First-principles data

Compound & Symmetry & Case & Theory & Remark & ²⁷Al isotropic hyperfine coupling constant [MHz] & ²⁷Al anisotropic hyperfine constant b (A∥ = a + 2b) [MHz] \\
\hline
α-Al$_{2}$O$_{3}$ & R$\bar{3}$c, No. 167 & complex of germanium on the aluminum site and silicon on the aluminum site, charge -1, spin 1/2, about C3 symmetry, nucleus: Al with 6 O at 1.84 to 2.01 Å, 4.47 Å from the atom with the most spin, mean of 3 alike & HSE06 & this charge is never the stable one; the isotropic part lacks core polarization & 5.32 & 0.57 \\
AlN & - & complex of oxygen on the nitrogen site and titanium on the aluminum site, charge 0, spin 1, about Cs symmetry, nucleus: Al with 3 N at 1.85 to 1.88 Å and 1 O at 1.86 Å, 3.18 Å from the atom with the most spin, mean of 2 alike & PBEsol on HSE06 geometries & the isotropic part lacks core polarization & 4.47 & 0.39 \\